The gallium self-interstitial in GaP (charge 0, spin 1/2, about Cs symmetry, nucleus: P with 4 Ga at 2.35 to 2.36 Å, 5.31 Å from the atom with the most spin, mean of 2 alike) was studied in HSE06 (remark: this charge is never the stable one; the state is in doubt; the isotropic part lacks core polarization), where its smallest-magnitude principal value of the ³¹P hyperfine tensor equals 45.4 MHz, its ³¹P A-tensor principal component of second-largest magnitude equals 45.5 MHz and its ³¹P principal hyperfine coupling constant (largest in magnitude) equals 57.7 MHz.